Calculated properties

Within HSE06 hybrid DFT, a Cl–Si defect pair (Cl_O–Si_Al) in α-Al2O3 (charge -1, spin 1/2, about C1 symmetry, nucleus: Cl with 3 Al at 2.13 to 2.22 Å, part of the defect, 2.71 Å from the atom with the most spin) (remark: the isotropic part lacks core polarization; in a test radical the isotropic part was over 25% off the all-electron value) is found to have a ³⁵Cl A-tensor eigenvalue with the smallest absolute value of 39.3 MHz, a ³⁵Cl HFC tensor principal component (intermediate in magnitude) of 39.9 MHz and a chlorine-35 hyperfine interaction principal value of greatest magnitude of 53.1 MHz.
A Ca–Cl defect pair (Ca_Zr–Cl_O) in baddeleyite (ZrO2) (charge -2, spin 1/2, on the O site with 3 Zr at a mean 2.09 Å, about C1 symmetry, nucleus: Cl with 2 Zr at 2.44 to 2.47 Å, 3 O at 2.62 to 2.78 Å and 1 Ca at 2.66 Å, part of the defect, 2.47 Å from the atom with the most spin) was studied in HSE06 hybrid DFT (remark: the isotropic part lacks core polarization; in a test radical the isotropic part was over 25% off the all-electron value), where its ³⁵Cl A-tensor eigenvalue with the smallest absolute value equals -1.63 MHz, its ³⁵Cl HFC tensor principal component (intermediate in magnitude) equals -2.25 MHz and its chlorine-35 hyperfine interaction principal value of greatest magnitude equals -3.07 MHz.